gaseous SnCl(NH2)2⁺, cation of: diamidochlorotin / ωB97M-V//ωB97X-D3(BJ) / ground-state spin multiplicity (2S + 1) 1
CHCHCHC_ad → CCHCHC_ad + H_ad on TiSi₂(021) (C49 phase, Si termination, axes b > c > a) / optB88-vdW//rev-vdW-DF2 (remark: the same calculation in rev-vdW-DF2 missed its lab check) / activation energy from the adsorbed reactant 0.76 eV
(100) surface of Si₀.₅Ge₀.₅ in the 2×1 reconstruction with one H at each end of every dimer, etch step (*Si)GeH3 + *Si-H → *Si + *Si + GeH4(g) (GeH4 leaving, with a neighbour's H; once the site has reacted with 2 H2), reaction site: Ge, initial bonds to H: 1.53, 1.53 and 1.54 Å, to Si: 2.39 Å, bond broken: 2.39 Å, cell area: 1.22 nm² / r2SCAN+rVV10 (remark: one random arrangement of the alloy) / zero-point correction to the activation barrier -0.12 eV
gas-phase dissociative electron attachment e⁻ + ScMe2(OH) → ScMe(OH) + CH3⁻ / r2SCAN-D4//ωB97X-D3(BJ) (remark: not checked against measurements) / thermochemical threshold Eth(0 K) 2.83 eV
clean Si(100) surface with the p(2×2) buckled-dimer reconstruction, one impact of a neutral 25 eV He atom, normal incidence, impact parameters 1.79 Å to top-layer Si and 0.84 Å to Si at depth 1.4 Å, slab at 0 K, depth measured from the topmost host atom, positive inward / r2SCAN molecular dynamics (remark: one trajectory, not a mean) / projectile KE after 12.4 fs 15.96 eV / projectile KE after 14.8 fs 14.45 eV / projectile KE after 47.7 fs 2.97 eV / projectile KE after 55.9 fs 10.32 eV / projectile KE after 142.7 fs 1.63 eV / projectile KE after 252.4 fs 1.34 eV
a C dangling bond (backed by three Si) near the interface of SiO2 on the polar faces of 4H-SiC, 0.8 Å into the 4H-SiC from interface 2, the C face, (000-1), of 4H-SiC against SiO2, total charge +1, reaction: C-H + H on an anion → bare C + H2 / DFT-HSE06 (remark: one path at one site in one model; this method missed its lab check) / energy of the initial state relative to the neutral dangling bond alone, H2 in the gas and a hole at the valence edge of 4H-SiC -3.35 eV / energy of the transition state relative to the neutral dangling bond alone, H2 in the gas and a hole at the valence edge of 4H-SiC 0.55 eV / energy of the final state relative to the neutral dangling bond alone, H2 in the gas and a hole at the valence edge of 4H-SiC 0.11 eV
a-InGaZnO (In:Ga:Zn = 1:2:1), O atom (neighbours Ga at 1.81 Å (which has 3 O), In at 2.07 Å (5 O), Zn at 2.07 Å (4 O); 4.4 Å from the defect) at an O vacancy holding one H (charge 0; as H on metal; the missing O was bonded to 1 In, 1 Ga and 1 Zn; nearest metals Ga at 1.8 Å, In at 2.1 Å, Zn at 2.5 Å, Ga at 2.9 Å and Zn at 3.1 Å) / HSE06 on r2SCAN geometries (remark: a learned potential made the glass; it may ionize in a larger cell; this form is never the stable one in HSE06) / spin-up minus spin-down s-electron count in the atomic PAW sphere 0.004 electrons / p-orbital spin population in the atom's PAW sphere 0.048 electrons
outward diffusion of F at the stepped Mo(321) surface, 1.8 F atoms/nm², from its most stable site up to 2.15 Å deep to that on the surface / rev-vdW-DF2 (remark: not checked against measurements; a host atom moved far off its site) / Ea (overall, without ZPE) 0.36 eV / ΔE_ZPE (transition state minus initial state) 0 eV / pre-exponential factor at 300 °C 3.2e+12 s⁻¹
α-cristobalite SiO2(101) with 4.9 single silanols per nm², etch step (*NH)3SiF + HCl(g) → (*NH)2SiClF + *NH2 (HCl breaking the Si-N back bond; NH in place of three of the site's O neighbours), 1.63 nm² cell / r2SCAN+rVV10 (remark: not checked against measurements) / E_ads before reaction (negative = bound) -0.49 eV / reaction energy from the separated reactants to the product 0.14 eV / energy change of reaction from isolated reactants to product, best site found -0.19 eV
gas-phase dissociative ionization e⁻ + ZrCpF2 → ZrF2 + Cp⁺ + 2 e⁻ / r2SCAN-D4//ωB97X-D3(BJ) (remark: not checked against measurements; a ground state's spin is unsure) / thermochemical threshold Eth(0 K) 12.66 eV
CH₃N(CH₃)CHCN(CH₃)CH₃* → CH₃N(CH₂)CHCN(CH₃)CH₃* + H* on Co(0001) / rev-vdW-DF2 (remark: this method missed its lab check) / activation energy from the adsorbed reactant 0.88 eV
indium arsenide (InAs) [F-43m], Ge_As at the (111) CTB, rotation twin, q = -1 / DFT-r2SCAN / germanium Bader net charge at the nearest site to the fault plane -0.56 e / nearest-neighbor distance of Ge on the site nearest the fault plane 2.584 Å / Bader charge on Ge in the bulk-like region far from the fault -0.55 e / nearest-neighbor distance of Ge far from the fault 2.584 Å
β-gallium oxide, point defect Ti_{Ga}, octahedrally coordinated Ga site, q = +1, defect density 1e20 cm⁻³, without phonon-carrier scattering / HSE06 (partly with r2SCAN force constants) + T-matrix and Boltzmann transport (remark: the same calculation in r2SCAN missed its lab check on dopants that give free carriers; the defect's scattering is probably a little low; the change in the bonds probably reaches beyond the atoms calculated) / average phonon-defect scattering rate at 1.5 THz due to force-constant changes only 0.32 ns⁻¹ / average phonon-defect scattering rate at 2 THz due to force-constant changes only 1.6 ns⁻¹ / average phonon-defect scattering rate at 3 THz due to force-constant changes only 11 ns⁻¹ / average phonon-defect scattering rate at 4 THz due to force-constant changes only 45 ns⁻¹ / average phonon-defect scattering rate at 6 THz due to force-constant changes only 26 ns⁻¹
SiN(C(CH₃)(NCH₃))(CH₃) on Si-terminated CoSi₂(111) / r2SCAN+rVV10//rev-vdW-DF2 (remark: the same calculation in rev-vdW-DF2 missed its lab check) / formation energy w.r.t. CH₄(g) + NH₃(g) + SiH₄(g) + H₂(g) 2.47 eV
(111) facet of BaF₂, reaction Ba(acac)* + F* + Hacac(g) → Ba(acac)2* + HF(g) at a top Ba atom (originally bonded to 7 F), 1.48 nm² slab cell / ωB97M-V//r2SCAN+rVV10 (remark: not checked against measurements) / reaction energy of the ligand's uptake 0.02 eV
bare (100)-oriented Si substrate with p(2×2)-ordered buckled dimers vs. an a-SiO₂ substrate with 4.1 surface OH groups/nm², initial uptake of methylsilane with no inhibitor, partial pressure of the precursor: 10 Pa / transition-state theory on rev-vdW-DF2//r2SCAN+rVV10 (no better than guessing on published processes) (remark: this method missed its lab check on sticking probabilities; first steps on ideal surfaces, not a film's selectivity; one patch of a glass that a learned potential made; the slab has a lower form; this approach missed its lab check on selectivity; uptake on bare Si may be too low) / log10[r_uptake(bare Si)/r_uptake(SiO₂)] at 400 °C 8.9 / log10[r_uptake(bare Si)/r_uptake(SiO₂)] at 500 °C 7.5
TiN(111), with a full layer of O in the places of the next N, and H on one O in three, MoO2Cl2 adsorbed on a full inhibitor layer of trimethoxy(propyl)silane (bound by Si(nPr)(OMe)3 + H* → SiC5H13O2* + CH4O; 1.8 per nm²), 1.62 nm² cell, gas at 10 Pa / transition-state theory on rev-vdW-DF2//r2SCAN+rVV10 (remark: not checked against measurements; the adsorbed precursor is ionized, so this holds only at about one per cell; with estimated vibrations) / log10(equilibrium coverage) of the molecularly adsorbed species at 400 °C, as a fraction of sites and with reactions neglected -8.4
aqueous conversion of [Hf(OH)2(H2O)6]²⁺ (dodecahedral, singlet) to [Hf(OH)2(H2O)5]²⁺ (pentagonal bipyramidal, singlet), balanced with H2O(l) / PBE0-D3(BJ)/SMD//B3LYP-D4 with no outer waters (remark: not checked against measurements) / Gibbs energy change under standard-state conditions at 25 °C -17.0 kJ mol⁻¹
t-ZrO₂ (space group P42/nmc) co-doped with 6.25% Y and 3.12% Ce on cation sites plus 1.56% compensating V_O per O site, fully relaxed, single Zr₂₉Y₂CeO₆₃ SQS / HSE06 on r2SCAN+rVV10 geometries (remark: not checked against measurements) / energy of the highest filled state with respect to the polar Pca2_1 phase's, with the anions as the alignment reference -0.15 eV / conduction band minimum relative to that of the polar Pca21 phase (aligned at the anions) 0.34 eV
pristine (110) facet of W, ordered monolayer of the phosphonic acid C11H25O4P (R-PO(OH)2 → RPO3H* + ½ H2, R = 11-hydroxyundecyl), 1-molecule cell, 3.54 molecules/nm² / r2SCAN+rVV10 on rev-vdW-DF2 geometries (remark: not checked against measurements) / energy of reaction per attached molecule starting from the unfunctionalised substrate and the gas (negative if downhill) -3.83 eV / substrate workfunction (WF) before SAM deposition 5.02 eV
gaseous ZnEt(OtBu), name: (tert-butoxo)(ethyl)zinc / ωB97X-D3(BJ) / ZPVE 5.196 eV
polar orthorhombic (Pca21) ZrO₂ with Y on 6.25% of the cation sites and compensating vacancies on 1.56% of the O sites, biaxially strained (+3%) (001) film, single Zr₃₀Y₂O₆₃ SQS, coherent polarization reversal, O-crossing path through Pbcm (cation planes traversed) / HSE06 on r2SCAN+rVV10 geometries / theoretical band gap Eg (at the transition state) 4.31 eV
the reaction SiF* + H* → HF* + Si* on Ni-terminated δ-Ni2Si(100) (axes b < a < c) / rev-vdW-DF2 (remark: this method missed its lab check) / ETS − EIS, with the reactants adsorbed separately as the initial state 1.77 eV
amorphous In-Zn oxide (In:Zn = 1:1), O atom (bonded to 3 In and 1 Zn; 3.42 Å from the defect) at interstitial H (charge +1; as a hydroxyl; nearest metals Zn at 2.4 Å, Zn at 2.6 Å, In at 2.6 Å, In at 2.8 Å and In at 3.0 Å) / LAK on r2SCAN geometries (remark: such values missed their lab check; a learned potential made the glass; the sign means little, as η is near 1) / C_Q (e²qQ/h) of ¹⁷O 2.14 MHz
intermetallic SrCu₂Ga [R-3m], geometry optimized at the r²SCAN level / r2SCAN + spin-orbit coupling + Boltzmann transport with a constant relaxation time (remark: the same calculation in r2SCAN missed its lab check on Hall coefficients for a constant mean free path; the mean Hall coefficient's sign depends on the scattering that is assumed; so anisotropic that a polycrystal's value can lie far from the mean) / low-field Hall coefficient R0 for H ∥ a at T = 295 K 0.033 ×10⁻¹⁰ m³/C / ordinary Hall coefficient R0 in the low-field limit (T = 295 K, H ∥ c, negative for electrons) 1.41 ×10⁻¹⁰ m³/C / direction-averaged initial slope dρ_H/dB of the ordinary Hall resistivity at 295 K (negative if electron-like) 0.493 ×10⁻¹⁰ m³/C
Br₂(ads) on surface-fluorinated α-phase Al₂O₃(0001) with 15.3 bridging F per 100 Å², molecular adsorption, coverage 0.73 nm⁻² / HSE06-D3//r2SCAN+rVV10 (remark: not checked against measurements) / E_ads (negative for stable adsorption) -0.30 eV
gaseous [Mo(OMe)5]2 / ωB97M-V//PBE0-D3(BJ) (remark: spin-contaminated; a ground state's spin is unsure) / ET − ES 0.0 kJ mol⁻¹
oxygen vacancy in amorphous In–Ga–O (In:Ga = 3:1), average over samples / DFT-HSE06 (remark: a learned potential made the glass; not checked against measurements) / long-range Em from the lowest-energy site in the +2 charge state 1.44 eV
TaGe2 [P6222], r2SCAN structure / PBEsol + Boltzmann transport with a constant mean free path (remark: the same calculation in r2SCAN missed its lab check) / 295 K Hall concentration (unsigned, from the mean Hall coefficient) 1.59 ×10²² cm⁻³ / Hall mobility per nanometre of carrier mean free path (T = 295 K) 2.27 cm² V⁻¹ s⁻¹
*Ti(N(CH₃)₂)2Cl₂ + *Al(CH₃)₂ → *Ti(N(CH₃)₂)2Cl + *Al(CH₃)₂Cl on Al₃Ti(110) (Al-terminated) / harmonic transition-state theory on rev-vdW-DF2 (remark: this method missed its lab check on barriers; further bonds break past the saddle) / log₁₀(k1/s⁻¹), forward step, per site with θ = 1 for each adsorbed reactant, T = 200 °C 5.6 / log₁₀(k1/s⁻¹), forward step, per site with θ = 1 for each adsorbed reactant, T = 300 °C 6.8 / log₁₀(k1/s⁻¹), forward step, per site with θ = 1 for each adsorbed reactant, T = 400 °C 7.6
BCl₃ adsorbed on the clean InP(110) surface, molecular adsorption, coverage 0.68 nm⁻² / ωB97M-V//r2SCAN+rVV10 (remark: the same calculation in r2SCAN+rVV10 missed its lab check) / E_ads (negative for stable adsorption) -1.50 eV
an O vacancy near the interface of amorphous HfO2 on amorphous InGaZn4O7, 5.4 Å into the amorphous HfO2 from interface 1, at a site bonded to 3 Hf / DFT-HSE06 (remark: one site in one model; one charge is only metastable; this method missed its lab check; includes rebonding) / vertical trap level ET − EV(a-InGaZn₄O₇) for charge 0 → +1 2.52 eV / Franck-Condon shift in the final state of the 0 → +1 charge transition 1.00 eV / mass-weighted atomic displacement on charge capture or emission, ΔQ (+1/0) 5.6 amu^½ Å